Calculated properties

| Crystal | Space group | Case | Functional | First optically allowed excitonic transition energy (using the HSE06 bandgap) [eV] |
|---|---|---|---|---|
| SrCaYBiO6 | P-1 | gap: HSE06 | the Bethe-Salpeter equation (on r2SCAN's bands, from HSE06's gap) | 3.45 |
| calcium magnesium nitride | P-3m1 | gap: HSE06 | the Bethe-Salpeter equation (on r2SCAN's bands, from HSE06's gap) | 3.18 |
| lithium hexafluoroarsenate | R-3 | gap: HSE06 | the Bethe-Salpeter equation (on r2SCAN's bands, from HSE06's gap) | 5.59 |
| CsTlSiS3 | C2/m | gap: HSE06 | the Bethe-Salpeter equation (on r2SCAN's bands, from HSE06's gap) | 3.22 |
| Bi3SbO7 | P-1 | gap: HSE06 | the Bethe-Salpeter equation (on r2SCAN's bands, from HSE06's gap) | 3.48 |
| ScGaO3 | P63cm | gap: HSE06 | the Bethe-Salpeter equation (on r2SCAN's bands, from HSE06's gap) | 4.91 |